Computed values

clean Ge(001)-2x1, neutral Se atom on Ge's site, surface supercell of 1.28 nm²
functional: rev-vdW-DF2//r2SCAN+rVV10
remark: r2SCAN+rVV10 missed its lab check; includes a rearrangement of the surface; may include the trapping of the dopant's carrier; the dopant has lost some of that site's bonds
energy of the atom in the fourth layer under a dimer row relative to the ninth layer: -0.93 eV